compound & functional & remark & thermodynamic threshold energy at 0 K [eV] \\
\hline
electron-impact ion-pair formation from gas-phase RuH(CO)2 producing RuH(CO)⁻ and CO⁺ & ωB97M-V//ωB97X-D3(BJ) & not checked against measurements; a ground state's spin is unsure & 14.74 \\
the gas-phase dissociative electron attachment e⁻ + TiPhCl3 → TiCl3 + Ph⁻ & r2SCAN-D4//ωB97X-D3(BJ) & not checked against measurements & 1.86 \\
electron-attachment-induced fragmentation of vapor-phase CFBr2I into CFBr2⁻ and neutral I & PBE0-D3(BJ)//ωB97X-D3(BJ) & not checked against measurements & -0.39 \\
the gas-phase dissociative ionization e⁻ + Si(NMe2)(OH) → Si(NMe2)⁺ + OH + 2 e⁻ & r2SCAN-D4//ωB97X-D3(BJ) & not checked against measurements & 11.55 \\
the gas-phase dissociative ionization e⁻ + FeBr2 → FeBr⁺ + Br + 2 e⁻ & ωB97M-V//ωB97X-D3(BJ) & not checked against measurements & 11.83 \\
the gas-phase dissociative ionization e⁻ + GeCl2 → GeCl + Cl⁺ + 2 e⁻ & PBE0-D3(BJ)//ωB97X-D3(BJ) & not checked against measurements & 17.04 \\
electron-impact dissociative attachment of Si(CF3)F gas forming Si(CF3) and F⁻ & CCSD(T)//ωB97X-D3(BJ) & not checked against measurements & 2.91 \\
the gas-phase dissociative ionization e⁻ + Y(OMe) → Y⁺ + OCH3 + 2 e⁻ & r2SCAN-D4//ωB97X-D3(BJ) & not checked against measurements; a ground state's spin is unsure & 10.91 \\